Calculated properties

r2SCAN+rVV10 run on amorphous Lu2O3 (remark: a learned potential made the glass) finished: κ_min (Cahill-Pohl, 300 K) = 0.77 W m-1 K-1, high-T Cahill-Watson-Pohl minimum thermal conductivity = 0.84 W m-1 K-1, longitudinal acoustic velocity = 4.31 km/s, transverse sound speed c_T = 2.27 km/s